Simulation summary

Compound & Space group & System & Method & Remark & Result \\
\hline
dimolybdenum carbide (10-10) surface & P-31m, trigonal & 18.0 Å thin film & DFT (r2SCAN) & - & mean distance to the nearest neighbour 2.084 Å; distance between the film's outermost nuclei 16.57 Å; shortest distance between two atoms 1.995 Å \\
SnIr & P-3m1, trigonal & Y_Ir, 1 out of 18 & DFT (PBEsol) & - & density of states within about 0.4 eV of the Fermi level 0.442 states/eV per atom \\
Al3RhMg3Si2 (10-10) surface & P-62m, hexagonal & 5.8 Å thin film & optB88-vdW & - & density of states within about 0.2 eV of the Fermi level 0.495 states/eV per atom \\
Zr5Te6 & P-3m1, trigonal & Sb_Zr (site 1 of 4), 1 out of 15 & SOGGA11 & doubtful: it includes the strain energy of another functional's geometry & substitution energy 3.74 eV \\
NbRb2Cl6 (111) surface & Fm-3m, cubic & 17.2 Å thin film & DFT (r2SCAN) & - & work function 3.96 eV \\
Cu2Pt3 & P-3m1, trigonal & - & DFT (PBEsol) & - & elastic constant C33 358.6 GPa; elastic constant C44 45.31 GPa; Poisson's ratio (Hill average) 0.352; longitudinal speed of sound in a polycrystal 4.478 km/s; transverse speed of sound in a polycrystal 2.138 km/s; elastic Debye temperature 298.7 K \\
CuInSn & R-3m & (11-20) surface, 6.7 Å film & r2SCAN+SOC & - & work function 4.34 eV \\
Cu2Ni7 (10-10) surface & P-62m, hexagonal & 11.7 Å thin film & DFT (r2SCAN) & - & work function 4.87 eV \\
SnCu2Au2 & P4/mbm, tetragonal & neutral V_Au, 30 atoms per supercell & MGGAC & - & density of states within about 0.4 eV of the Fermi level 0.270 states/eV per atom \\
calcium orthostannate & Pbam, orthorhombic & P_O (4-fold site), 1 out of 16 & MACE-MPA-0 (machine-learned potential) & - & substitution energy 5.71 eV \\
CuAg4Mg5 & P4/mmm, tetragonal & - & DFT (r2SCAN) & - & lattice constant a 3.227 Å; lattice constant c 16.77 Å \\
AlGa2B2P5 & Cm, monoclinic & - & DFT (r2SCAN) & - & lattice constant a 12.00 Å; lattice constant b 3.563 Å; lattice constant c 8.821 Å \\
Fe2UP2 & I4/mmm, tetragonal & Mn_Fe, 1 out of 10 & DFT (PBEsol) & doubtful & net spin moment of the cell 0.937 μB; largest spin moment on one atom 0.257 μB \\
NiCs2Cl5 & I4mm, tetragonal & - & DFT (PBEsol) & - & elastic constant C44 7.74 GPa; largest spin moment on one atom 0.643 μB; Poisson's ratio (Hill average) 0.282; longitudinal speed of sound in a polycrystal 2.458 km/s; transverse speed of sound in a polycrystal 1.353 km/s; elastic Debye temperature 142.2 K \\
Ti2Mo2C3 & R-3m & N substituting for C (next to 6 Ti), 1 in 12 & mBEEF & - & density of states within about 0.4 eV of the Fermi level 0.298 states/eV per atom \\
V2CaO5 & Pmmn, orthorhombic & Nb_V, dopant: Nb, 25% & DFT (r2SCAN) & not the ground state; doubtful: the moment doesn't fit the electron count, so bands are partly filled on this k-mesh & computed widest gap near the Fermi level 1.649 eV; computed gap between filled and empty levels 0.000 eV \\
VTi3C3 & Cmcm, orthorhombic & neutral Ti_i, 28 atoms per supercell & rMS-RPBEl & doubtful: the average over energy may be far from the value at the Fermi level itself, and can even change the other way & density of states within about 0.4 eV of the Fermi level 0.437 states/eV per atom \\
Ta2NbSi2 & P4/mbm & - & hybrid DFT (HSE06) & - & computed band gap 0.00 eV \\
AgAuPd (100) surface & C2, monoclinic & 6.9 Å thin film & DFT (PBEsol) & - & work function 5.15 eV \\
GeSi8C3 & Pmm2 & - & r2SCAN+rVV10 & - & density of states within about 0.4 eV of the Fermi level 0.091 states/eV per atom \\
Ag2Te2Se & P-1, triclinic & Cl_Te, 1 out of 14 & DFT (PBEsol) & - & substitution energy -0.76 eV \\
Al3In4P2As5 & P1, triclinic & S_As (site 2 of 5), 1 out of 10 & hybrid DFT (HSE06) & - & computed widest gap near the Fermi level 1.280 eV; computed gap between filled and empty levels 0.000 eV \\
ordered Sc0.5Al0.5N & P2/m, monoclinic & neutral V_N (site 3 of 4), vs. pure elements, 32 atoms/cell & PET-OMat-S (machine-learned potential) & - & defect formation energy 3.62 eV \\
CaSb2F12 & P-1, triclinic & nanosheet, 1L nanosheet & HISS+SOC & - & computed smallest direct gap 8.936 eV \\